Computed values

formula, space group, system, method, remark, result
Mo, "Im3̄m, cubic", "H interstitial migration, no tunneling, under 1 bar of H2, as if the solution stayed dilute and no compound formed", RPBE + harmonic transition-state theory on rescaled r2SCAN geometries and vibrations, the same calculation in r2SCAN missed its lab check on activation energies, base-10 logarithm of the permeability in atoms per meter per second at 100 °C 6.7; base-10 logarithm of the permeability in atoms per meter per second at 400 °C 12.2; base-10 logarithm of the permeability in atoms per meter per second at 800 °C 14.8
amorphous ternary oxide containing indium and zinc in a mole ratio of 1 to 3, -, "Zn atom (bonded to 4 O at 1.93 to 1.98 Å) (the higher in coupling of 2 such), defect-free, quenched sample 2", HSE06 on r2SCAN geometries, such values missed their lab check; a learned potential made the glass, electric quadrupole interaction constant C_Q(⁶⁷Zn) 8.4 MHz
neutral Na atom interacting with a neutral Ni atom in vacuum, -, "lowest electronic state found, relative to the separate atoms", scalar-relativistic ωB97M-V, not checked against measurements, energy relative to the separated atoms at R = 0.45 Å 823.0 eV; energy relative to the separated atoms at R = 0.5 Å 599.6 eV; energy relative to the separated atoms at R = 0.6 Å 340.5 eV; energy relative to the separated atoms at R = 0.7 Å 206.6 eV; energy relative to the separated atoms at R = 0.8 Å 128.0 eV; energy relative to the separated atoms at R = 0.9 Å 78.45 eV
Ru₅Nb₃B₂, "P4/mbm, tetragonal", r2SCAN structure, HSE06 + Boltzmann transport with a constant mean free path, the same calculation in r2SCAN missed its lab check; so anisotropic that a polycrystal's value can lie far from the mean, effective carrier density derived from the magnitude of the averaged Hall coefficient at 295 K 0.162 ×10²² cm⁻³
bare Ru(0001) surface, -, "tricarbonyl(1,3-cyclohexadiene)ruthenium adsorbed on a full inhibitor layer of butanethiol (bound by BuSH → C4H9S* + ½ H2; 5.7 per nm²), 1.57 nm² cell, gas at 10 Pa", transition-state theory on r2SCAN+rVV10, not checked against measurements; with estimated vibrations, "base-10 logarithm of the equilibrium fractional coverage of the intact adsorbate at 250 °C, without reactions -10.5"
"amorphous SiOC (9 at.% C, no H, modeled as Si₄₂C₁₀O₆₄)", -, "one Ne atom, at one cell's bottleneck, in a ring of 7 Si and 7 O atoms, centred 2.28 Å from the nearest atom of the undisturbed glass, closest contact Ne to O 2.43 Å", transition-state theory on r2SCAN+rVV10, not checked against measurements; the glass is a bond-switching model; uncertain by an order of magnitude or more; a real film may be far more permeable, "cell-specific log10 permeability (mol/(m s Pa), dilute gas, T = 25 °C) -17.2; cell-specific log10 permeability (mol/(m s Pa), dilute gas, T = 200 °C) -15.9; cell-specific log10 permeability (mol/(m s Pa), dilute gas, T = 400 °C) -15.2; cell-specific log10 permeability (mol/(m s Pa), dilute gas, T = 900 °C) -14.5"
single La impurity in organosilicate low-k glass (SiCOH) with one methyl group for each three Si, -, "charge +1, mean over cells", DFT-r2SCAN, not checked against measurements; the glass is a bond-switching model; a lower path may be missing, barrier for 10 Å migration out of its deepest site 3.01 eV
the Σ5 (001) twist grain boundary in diamond-cubic C, -, -, DFT-PBEsol, "from thin grains and few k-points, so it can be tenths of an eV off", highest occupied level relative to the bulk VBM -0.38 eV; lowest unoccupied state energy referenced to the bulk conduction-band minimum -0.54 eV
the gas-phase reaction WF5Cl → WF4Cl + F, -, -, a collision-limit estimate on CCSD(T)//PBE0-D3(BJ), not checked against measurements, upper bound on log10(k∞/s⁻¹) at 200 °C -31.5; upper bound on log10(k∞/s⁻¹) at 300 °C -22.9; upper bound on log10(k∞/s⁻¹) at 400 °C -16.8
Si dangling bond with two N and one O back bonds near the Si(001)/Si₂N₂O interface, -, "3.5 Å into the amorphous Si2N2O from interface 1, total charge 0, reaction: Si-H + HF → Si-F + H2", r2SCAN + transition-state theory with a kT/h prefactor, one path at one site in one model; not checked against measurements, log10 of the zero-point-energy-corrected forward reaction frequency in Hz (s⁻¹) at 125 °C -3.3; log10 of the zero-point-energy-corrected forward reaction frequency in Hz (s⁻¹) at 400 °C 3.6
alpha-Al2O3, R-3c, "interstitial Cu, charge +3, spin 1, about S6 symmetry, nucleus: Al with 6 O at 1.80 to 1.98 Å, 2.28 Å from the atom with the most spin, mean of 2 alike", DD-PBE0 on HSE06 geometries, -, ²⁷Al quadrupolar coupling constant -0.69 MHz; Voronoi spin population of the atom -0.007 electrons
the gas-phase ligand exchange RuCp2 + Al(CH3)3 → Ru(CH3)Cp + Al(CH3)2Cp, -, -, collision-limit rate theory on ωB97M-V//ωB97X-D3(BJ), "not checked against measurements; no saddle was found, and the real rate may be far lower; one step's saddle wasn't found in DFT", log10 of an upper limit on the rate constant (cm³ molecule⁻¹ s⁻¹) at 100 °C in the high-pressure limit -48.7; log10 of an upper limit on the rate constant (cm³ molecule⁻¹ s⁻¹) at 200 °C in the high-pressure limit -39.8; log10 of an upper limit on the rate constant (cm³ molecule⁻¹ s⁻¹) at 300 °C in the high-pressure limit -34.0; log10 of an upper limit on the rate constant (cm³ molecule⁻¹ s⁻¹) at 400 °C in the high-pressure limit -29.9
gas-phase reaction Zr(NHtBu)(OMe)3 → Zr(OMe)3 + NHtBu, -, -, a collision-limit estimate on r2SCAN-D4//PBE0-D3(BJ), not checked against measurements, upper bound on log10(k∞/s⁻¹) at 200 °C -19.7; upper bound on log10(k∞/s⁻¹) at 300 °C -12.6; upper bound on log10(k∞/s⁻¹) at 400 °C -7.7
zinc-blende SiGe, F-43m, "Ta on Si's site, an ordered alloy, net spin 1 μB at charge 0 and 2 μB at charge -1", DFT-r2SCAN, this method missed its lab check, acceptor level (0/-1) above Ev 0.41 eV; acceptor level (0/-1) below Ec 0.37 eV
amorphous-phase InGaZnO₄, -, "In atom (neighbours O at 2.05, 2.11, 2.15, 2.17 and 2.20 Å; nearest metal Zn at 3.01 Å; 2.26 Å from the defect) at an O vacancy (charge +2; the missing O was bonded to 2 In, 1 Ga and 1 Zn; nearest metals In at 2.3 Å, In at 2.3 Å, Zn at 2.5 Å, Ga at 2.9 Å and Ga at 3.2 Å)", LAK on r2SCAN geometries, "such values missed their lab check, which had only other elements; a learned potential made the glass", ¹¹⁵In nuclear quadrupole coupling constant (C_Q) 317 MHz; ηQ 0.60
"Ru(0001) (bare) versus SiOCH, represented by methylated amorphous SiO₂ with 2.8 Si–CH₃ and 1.4 OH per nm²", -, "initial uptake of bis(ethylcyclopentadienyl)ruthenium after the inhibitor diethyl disulfide (100 Pa; a full layer wherever it stays), precursor at 10 Pa", transition-state theory on r2SCAN+rVV10 (no better than guessing on published processes), "this method missed its lab check on sticking probabilities; first steps on ideal surfaces, not a film's selectivity; one patch of a glass that a learned potential made; the slab may have a lower form; this approach missed its lab check on selectivity; uptake on Ru(0001) is rough; uptake on SiOCH may be too high", log10 of the relative uptake rate on Ru(0001) versus SiOCH at 250 °C 11.9; log10 of the relative uptake rate on Ru(0001) versus SiOCH at 350 °C 9.1